Computed values

Compound, Space group, Theory, Result
H|Si4|CN at +1.5% strain with 17×10¹² electrons per cm², -, r2SCAN, Stark shift of Eg -56 meV; gate voltage 2.11 V; capacitance equivalent thickness 1.73 nm
CaZrV2O8, I-4m2, HSE06, calculated E_gap 3.98 eV